First-principles data

Task: estimate the M06-SX result for Pb3Sc4O9 (R-3, no. 148) (in the unit cell of Ba3Sc4O9).
Answer: calculated band gap 3.60 eV

Q: What does DFT-HSE06 give for Sr5CaO6 (C2/m, no. 12)?
A: The calculated band gap is 4.84 eV.

Task: estimate the r²SCAN+rVV10 result for rutile HfO2 (P42/mnm).
Answer: calculated band gap 4.53 eV
Measurements on HfO2 (monoclinic, P21/c) find a band gap of 5.7 eV.

Q: What does DFT-PBEsol give for Zr3Ga (Pmmn) (on the lattice of Ti3Ga)?
A: The calculated band gap is 0.00 eV.

Task: estimate the DFT-PBEsol result for YScGaN3 (P3m1, no. 156) (uniaxial ε_[1-100] = +1.5%, ε⊥ = 0).
Answer: calculated band gap 0.72 eV

Task: estimate the DFT-HSE06 result for LiSr2CuSb2 (P-6m2, no. 187).
Answer: calculated band gap 0.92 eV

Q: What does HISS+SOC give for hexagonal perovskite BaNiO3 (uniaxial [0001] strain of -1%)?
A: The calculated band gap is 4.00 eV.

Task: estimate the BEEF-vdW result for BaCN2 (C2/m, no. 12).
Answer: calculated band gap 2.82 eV